Calculated properties

Q: What does r²SCAN+rVV10 give for one CO molecule on free-standing pristine hexagonal bilayer SiO2 (at the transition state for passing through)?
A: The vertical distance from the center of mass (COM) to the sheet's midplane is 1.88 Å, the angle between the line from the molecule's O to its C and the normal that points away from the sheet is 180 degrees, the atoms-in-molecules (AIM) net charge of the molecule is -0.02 e, the shortest distance from the molecule's O to the sheet's O is 2.70 Å, the shortest C(molecule)–Si(sheet) distance is 3.09 Å and the O-C bond length in the molecule is 1.133 Å.

Q: What does r²SCAN+rVV10 give for one CO molecule on free-standing graphene with a six-atom hole (one ring) whose 6 rim atoms are replaced by N (in its physisorption well)?
A: The vertical distance from the center of mass (COM) to the sheet's midplane is 2.16 Å, the lateral dist. from CoM to defect center is 0.23 Å, the angle between the line from the molecule's O to its C and the normal that points away from the sheet is 84 degrees, the atoms-in-molecules (AIM) net charge of the molecule is -0.01 e, the shortest C(molecule)–N(sheet) distance is 3.09 Å and the shortest O(molecule)–N(sheet) distance is 3.37 Å.

Task: estimate the r²SCAN+rVV10 result for one HCl molecule on free-standing monolayer h-BN with a triangular nine-atom hole (six B and three N) whose 9 rim atoms each carry one H (at the equilibrium physisorption geometry) (remark: the molecule can also react with the sheet).
Answer: vertical distance from the center of mass (COM) to the sheet's midplane 1.27 Å, lateral dist. from CoM to defect center 1.06 Å, angle between the line from the molecule's Cl to its H and the normal that points away from the sheet 135 degrees, atoms-in-molecules (AIM) net charge of the molecule -0.09 e, shortest H(molecule)–N(sheet) distance 1.70 Å and Cl-H bond length in the molecule 1.356 Å